## Mg at the coincidence interface of Ir(111) with β-Si3N4(0001), one solute atom per 1.60 nm², matched at 25:3 surface cells, rotated by 30°, Si3N4 strained by 3.2% and 3.2%
r2SCAN results
remark: this method missed its lab check; an idealized interface, with no sites tried inside the Si3N4; the fracture surfaces are metastable
effect of solute on work of separation, per solute atom, Rice-Wang (positive = cohesion-enhancing, negative = embrittling), Ir-side fracture surface carrying the solute: 0.81 eV
change in work of separation per unit area (solute on the Ir fracture surface): 0.08 J m-2

## tantalum at the coincidence-lattice interface of rhodium (111) with the titanium-terminated (111) face of TiN, A = 1.00 nm² per solute, coincidence lattice of 16:13 surface meshes, azimuthal rotation 13.9°, TiN strained by -0.4% and -0.4%
r2SCAN results
remark: this method missed its lab check; an idealized interface, with no sites tried inside the TiN; the conductor would break within itself first
Rice-Wang ΔW_sep per solute, solute retained on the cleaved TiN surface (< 0 embrittling): 4.14 eV
change in interfacial work of separation ΔW_sep per area, solute on the TiN side after fracture: 0.66 J m-2

## (011) twin boundary of MnP-structure NiSi doped with N on an interstitial site, solute coverage of one atom per 0.66 nm²
RPBE results
remark: not checked against measurements
solute-induced change in the work of separation per solute atom in the Rice-Wang model, lowest-energy site on either fracture surface (negative = embrittling): -1.48 eV

## Zr substituting for Al at the Σ3 (111)[1-10] symmetric tilt grain boundary in IrAl with the CsCl structure, solute coverage of one atom per 0.62 nm²
r2SCAN results
remark: not checked against measurements; the fracture surfaces are metastable
solute-induced change in the work of separation per solute atom in the Rice-Wang model, lowest-energy site on either fracture surface (negative = embrittling): 0.84 eV
change in work of separation per area, solute in the most favourable surface site on either side of the fracture: 0.22 J m-2
fracture-surface segregation energy, lowest over the sites of both surfaces, relative to substitutional solute in bulk IrAl (negative = attractive): -1.65 eV

## Mg solute atom in the Σ7 (321)/[-111] symmetric tilt GB in face-centred cubic Rh, solute coverage of one atom per 0.81 nm²
PBEsol results
remark: only its sign in r2SCAN was checked against measurements
solute-induced change in the work of separation per solute atom in the Rice-Wang model, lowest-energy site on either fracture surface (negative = embrittling): -1.26 eV

## interstitial N at the coincidence interface of Si-terminated CoSi2(111) with bcc Ta(110), 1 solute per 1.22 nm², 5:8 surface unit cell match, twist angle 24.7°, Ta strain 0.5% and -1.5%
r2SCAN results
remark: this method missed its lab check; an idealized interface, with no sites tried inside the Ta; the conductor would break within itself first
Rice-Wang ΔW_sep per solute, solute retained on the cleaved CoSi2 surface (< 0 embrittling): 2.05 eV
change in interfacial work of separation ΔW_sep per area, solute on the CoSi2 side after fracture: 0.27 J m-2

## Nb at the Cu(111)/TaN(0001) coincidence interface with N-terminated WC-type TaN, A = 0.66 nm² per solute, coincidence lattice of 4:3 surface meshes, azimuthal rotation 30°, TaN strained by -0.6% and -0.6%
r2SCAN results
remark: this method missed its lab check; an idealized interface, with no sites tried inside the TaN; may depend strongly on the coverage; the two sides sheared, so it depends on the coverage; the fracture surfaces are metastable
Rice-Wang ΔW_sep per solute, solute retained on the cleaved TaN surface (< 0 embrittling): -0.92 eV
change in interfacial work of separation ΔW_sep per area, solute on the TaN side after fracture: -0.22 J m-2

## Zn at the Σ13 (510)[001] symmetric tilt grain boundary in fcc Cu, solute coverage of one atom per 0.98 nm²
RPBE results
remark: only its sign in r2SCAN was checked against measurements
Rice-Wang change in work of separation per solute atom, solute left in its as-cleaved position (negative if embrittling): -0.02 eV

## Sn solute at the Σ3 (112)[1-10] STGB in fcc Ir, solute coverage of one atom per 0.72 nm²
PBEsol results
remark: only its sign in r2SCAN was checked against measurements
Rice-Wang change in work of separation per solute atom, solute left in its as-cleaved position (negative if embrittling): -2.33 eV

## In impurity at the bcc-Mo Σ11(113)[1-10] STGB, solute coverage of one atom per 0.99 nm²
PBEsol results
remark: only its sign in r2SCAN was checked against measurements
Rice-Wang change in work of separation per solute atom, solute left in its as-cleaved position (negative if embrittling): -0.89 eV

## Pt at the coincidence interface of Cu(111) with Ta-terminated trigonal Ta2N(0001), one solute atom per 0.72 nm², matched at 13:9 surface cells, rotated by 13.9°, Ta2N strained by -1.2% and -1.2%
PBEsol results
remark: the same calculation in r2SCAN missed its lab check; an idealized interface, with no sites tried inside the Ta2N; the conductor would break within itself first
effect of solute on work of separation, per solute atom, Rice-Wang (positive = cohesion-enhancing, negative = embrittling), Cu-side fracture surface carrying the solute: 0.22 eV

## Fe segregant at the Ti-terminated Ru(0001)/TiN(111) coincidence interface, A = 1.01 nm² per solute, coincidence lattice of 16:13 surface meshes, azimuthal rotation 13.9°, TiN strained by 0.3% and 0.3%
PBEsol results
remark: the same calculation in r2SCAN missed its lab check; an idealized interface, with no sites tried inside the TiN; the conductor would break within itself first
Rice-Wang ΔW_sep per solute, solute retained on the cleaved TiN surface (< 0 embrittling): 1.07 eV

## interfacial Bi at coincident Cu(111)/w-AlN(000-1) (N-terminated), A = 0.72 nm² per solute, coincidence lattice of 13:9 surface meshes, azimuthal rotation 13.9°, AlN strained by -2.2% and -2.2%
r2SCAN results
remark: this method missed its lab check; an idealized interface, with no sites tried inside the AlN; the cell's two interfaces act on each other across the thin layer; may depend strongly on the coverage; the fracture surfaces are metastable; the conductor would break within itself first
effect of solute on work of separation, per solute atom, Rice-Wang (positive = cohesion-enhancing, negative = embrittling), Cu-side fracture surface carrying the solute: -1.78 eV
change in work of separation per unit area (solute on the Cu fracture surface): -0.40 J m-2

## interfacial Si at coincident Ir(111)/w-AlN(000-1) (N-terminated), A = 0.77 nm² per solute, coincidence lattice of 4:3 surface meshes, azimuthal rotation 30°, AlN strained by 1% and 1%
r2SCAN results
remark: this method missed its lab check; an idealized interface, with no sites tried inside the AlN; the fracture surfaces are metastable
effect of solute on work of separation, per solute atom, Rice-Wang (positive = cohesion-enhancing, negative = embrittling), Ir-side fracture surface carrying the solute: -0.46 eV
change in work of separation per unit area (solute on the Ir fracture surface): -0.10 J m-2

## W in place of Ru at the RuAl(110) / 3C-SiC(111) (Si-terminated) coincidence interface, A = 1.64 nm² per solute, coincidence lattice of 13:20 surface meshes, azimuthal rotation 16.1°, SiC strained by 0.8% and -1.3%
PBEsol results
remark: the same calculation in r2SCAN missed its lab check; an idealized interface, with no sites tried inside the SiC
Rice-Wang ΔW_sep per solute, solute retained on the cleaved RuAl surface (< 0 embrittling): -0.69 eV

## interstitial B at the coincidence interface of tetragonal MoSi2(110) with bcc Ta(110), 1 solute per 1.06 nm², 3:7 surface unit cell match, twist angle 24.7°, Ta strain 1.4% and -3.1%
r2SCAN results
remark: this method missed its lab check; an idealized interface, with no sites tried inside the Ta; the conductor would break within itself first
effect of solute on work of separation, per solute atom, Rice-Wang (positive = cohesion-enhancing, negative = embrittling), Ta-side fracture surface carrying the solute: -0.09 eV
change in work of separation per unit area (solute on the Ta fracture surface): -0.01 J m-2

## Ru at the coincidence interface between Rh(111) and bilayer graphene, one solute atom in 0.81 nm², cells matched 13:16 at the surfaces, in-plane twist 13.9°, graphene strains -1.6% and -1.6%
r2SCAN+rVV10 results
remark: the same calculation in r2SCAN missed its lab check; an idealized interface, with no sites tried inside the graphene; the host has moments that may be an artifact
W_sep(with solute) − W_sep(clean) per solute atom (Rice-Wang, solute on the graphene fracture surface): 5.50 eV
change in the ideal work of adhesion per unit area, solute on the graphene fracture surface: 1.09 J m-2

## N segregant at the coincidence interface between Mo(110) and β-Si3N4(0001), A = 1.05 nm² per solute, coincidence lattice of 15:2 surface meshes, azimuthal rotation 19.5°, Si3N4 strained by 3.6% and 1.5%
PBEsol results
remark: the same calculation in r2SCAN missed its lab check; an idealized interface, with no sites tried inside the Si3N4; the fracture surfaces are metastable; the parted face has a broken bond, near which the guest sits; includes a transfer of charge that parted faces wouldn't have
Rice-Wang ΔW_sep per solute, solute retained on the cleaved Si3N4 surface (< 0 embrittling): 1.11 eV

## Al on the Co site at the coincidence interface between B20 CoSi(001) and Ti-terminated TiN(111), A = 1.15 nm² per solute, coincidence lattice of 6:15 surface meshes, azimuthal rotation 0°, TiN strained by 1.5% and -2.4%
PBEsol results
remark: the same calculation in r2SCAN missed its lab check; an idealized interface, with no sites tried inside the TiN; the interface was relaxed in a higher electronic state; the conductor would break within itself first
Rice-Wang ΔW_sep per solute, solute retained on the cleaved CoSi surface (< 0 embrittling): -0.19 eV

## RuAl(110)/SiO2(0001) coincidence interface (α-quartz, O-terminated), Si on Al site, A = 1.26 nm² per solute, coincidence lattice of 10:6 surface meshes, azimuthal rotation 0°, SiO2 strained by 1.1% and -1%
RPBE results
remark: the same calculation in r2SCAN missed its lab check; an idealized interface, with no sites tried inside the SiO2; the partner has distorted; the host has moments that may be an artifact; the interface was relaxed in a higher electronic state; the conductor would break within itself first; the fracture surfaces are metastable; the bare oxygen-rich face may have a lower form
Rice-Wang ΔW_sep per solute, solute retained on the cleaved RuAl surface (< 0 embrittling): 0.07 eV

## W at the coincidence interface of Cu(111) with Ti-terminated TiN(111), one solute atom per 0.66 nm², matched at 4:3 surface cells, rotated by 30°, TiN strained by -2.4% and -2.4%
r2SCAN results
remark: this method missed its lab check; an idealized interface, with no sites tried inside the TiN; the conductor would break within itself first
effect of solute on work of separation, per solute atom, Rice-Wang (positive = cohesion-enhancing, negative = embrittling), Cu-side fracture surface carrying the solute: 0.98 eV
change in work of separation per unit area (solute on the Cu fracture surface): 0.24 J m-2

## Ti substituting for Al at the coincidence interface of NiAl(110) with N-terminated wurtzite AlN(000-1), one solute atom per 0.93 nm², matched at 8:11 surface cells, rotated by 12.4°, AlN strained by 3.7% and -2.7%
r2SCAN results
remark: this method missed its lab check; an idealized interface, with no sites tried inside the AlN; the conductor would break within itself first; includes a transfer of charge that parted faces wouldn't have
Rice-Wang ΔW_sep per solute, solute retained on the cleaved AlN surface (< 0 embrittling): -2.73 eV
change in interfacial work of separation ΔW_sep per area, solute on the AlN side after fracture: -0.47 J m-2

## interstitial C at the (112)[1-10] symmetric tilt grain boundary in θ-CuAl2, solute coverage of one atom per 0.83 nm²
RPBE results
remark: not checked against measurements; may depend strongly on the coverage; the fracture surfaces are metastable
solute-induced change in the work of separation per solute atom in the Rice-Wang model, lowest-energy site on either fracture surface (negative = embrittling): -0.09 eV

## interfacial Cu at coincident Ir(111)/TiN(001), A = 1.02 nm² per solute, coincidence lattice of 16:11 surface meshes, azimuthal rotation 4.3°, TiN strained by 3.6% and 0.3%
RPBE results
remark: the same calculation in r2SCAN missed its lab check; an idealized interface, with no sites tried inside the TiN
effect of solute on work of separation, per solute atom, Rice-Wang (positive = cohesion-enhancing, negative = embrittling), Ir-side fracture surface carrying the solute: -0.03 eV